Crystal, System, Functional, Remark, log₁₀(D / cm² s⁻¹) in charge state +1 at 100 °C, log₁₀(D / cm² s⁻¹) in charge state +1 at 200 °C, log₁₀(D / cm² s⁻¹) in charge state +1 at 300 °C, log₁₀(D / cm² s⁻¹) in charge state +1 at 400 °C
H at an interstitial site in amorphous In-Ga oxide (In:Ga = 3:1 at. ratio), "sample #5, 180 atoms", HISS + transition-state theory with r2SCAN prefactors, "a learned potential made the glass; the activation energy is too high, to judge by measurements", -22.1, -17.5, -14.6, -12.5